Calculated properties

SnO2 (P42/mnm) with Ge on 3.12% of the Sn sites (8.6×10²⁰ cm⁻³), periodic array of neutral dopants, at the undoped r2SCAN lattice, no spin-orbit coupling by DFT-r2SCAN (remark: not checked against measurements) -> free carriers per dopant in the host bands 0.00
amorphous Si₃N₄, surface groups: 4.3 NH₂/nm² + 4.3 NH/nm², reaction C5HF6O2* + H2 → Hhfac + H* at a full inhibitor layer of hexafluoroacetylacetone (enol) (bound by Hhfac + NH2* → C5HO2F6* + NH3; 1.7 per nm²), 1.16 nm² surface unit cell by r²SCAN+rVV10 (remark: one patch of a glass that a learned potential made; the slab has a lower form) -> Bader charge on the reacting Si atom in the transition state 3.15 e
Heusler MgNi₂In, J ⟂ [110] within the (001) surface plane, single crystal, Fuchs-Sondheimer-type diffuse surfaces with p = 0 by r²SCAN + a Boltzmann size-effect model (remark: not checked against measurements; its bulk resistivity comes from a calculation that missed its lab check) -> line resistivity at 295 K (5 nm CD, aspect ratio 1) 24.0 uOhm cm, line resistivity at 295 K (10 nm CD, aspect ratio 1) 15.3 uOhm cm, line resistivity at 295 K (20 nm CD, aspect ratio 1) 10.8 uOhm cm
amorphous mixed oxide of indium, gallium and zinc in the atomic proportions 1:1:4, nearest metal to an H on metal at an O vacancy holding one H (charge +1) by LAK on r²SCAN geometries (remark: such values missed their lab check; a learned potential made the glass; some sites include a lasting rearrangement of the glass) -> maximum absolute ⁷¹Ga quadrupolar coupling constant C_Q among 5 sites where that atom is Ga 31.1 MHz, standard deviation (1σ) of the magnitude of the ⁷¹Ga quadrupolar coupling constant C_Q over 5 sites where that atom is Ga 8.1 MHz
Mo single atom on free-standing 1L 1T-PtSe₂ with one V_Pt, saddle-point geometry for through-sheet diffusion by r²SCAN+rVV10 -> E_def of the sheet 2.13 eV
the gas-phase dissociation CH2=CMeCOOMe⁻ → CH3OC(O)CCH2⁻ + CH3, parent molecule: methyl methacrylate by ωB97M-V//ωB97X-D3(BJ) (remark: not checked against measurements; the ion is at best metastable) -> dissociation energy at 0 K 2.49 eV
ZrSi2 in Cmcm, interstitial Zr by PBEsol + transition-state theory with r²SCAN vibrations (remark: the same calculation in r2SCAN missed its lab check on diffusion in compounds; a lower path may exist) -> log10 Dd ∥ c (defect diffusivity in cm²/s, T = 300 °C) -7.2
HfCp2Me2 adsorbed on amorphous Si2N2O with 1.7 NH2, 3.4 OH and 3.4 NH per nm², molecularly adsorbed at 0.85 per nm² by r²SCAN+rVV10 (remark: one small patch, and a learned potential made the glass; the surface is metastable, as it has a lower form) -> distortion energy of the surface on adsorption 0.07 eV, adsorbate strain energy (distortion/interaction analysis) 0.08 eV, E_int between the deformed adsorbate and surface -1.03 eV, nonlocal dispersion contribution to the adsorption energy -0.57 eV
fcc elemental rhodium, interstitial nitrogen atom, at the lowest point of the migration energy curve by DFT-PBEsol (remark: this method missed its lab check) -> principal value of the isotropic elastic dipole tensor, P (positive = expansive) 15.1 eV
Y5S7 in C2/m, r2SCAN structure, axes b < c < a by PBEsol + Boltzmann transport with a constant mean free path (remark: not checked against measurements) -> transverse orbital magnetoresistance Δρ/ρ at Bλ = 100 T nm (averaged over three axes) 0.90 %, transverse orbital magnetoresistance Δρ/ρ at Bλ = 1000 T nm (averaged over three axes) 46 %, orbital LMR at B × MFP = 100 T nm (mean of three axes) 0.19 %, orbital LMR at B × MFP = 1000 T nm (mean of three axes) 7.9 %
otherwise H-covered Si(001)-2×1 with rebonded SB steps, reaction SiH3CH3(g) → SiH2CH3* + H* (dissociative adsorption) at two neighbouring rebonded atoms at a step's foot (bare Ge and bare Ge), 4.73 nm² cell by r²SCAN+rVV10 -> zero-point energy correction to the activation energy from the adsorbed state -0.04 eV, difference in zero-point energy between the transition state and the separated reactants -0.03 eV, ZPE shift of the initial-state adsorption energy (before reaction) 0.01 eV, ZPE(product) − ZPE(separated reactants) 0.03 eV
bare Cu(100), reaction aniline → NHPh* + H* (by N-H scission), 1.01 nm² cell by rev-vdW-DF2//r²SCAN+rVV10 (remark: r2SCAN+rVV10 missed its lab check on barriers) -> surface reaction barrier starting from the adsorbed state 1.18 eV, ΔE‡ relative to the separated reactants 0.25 eV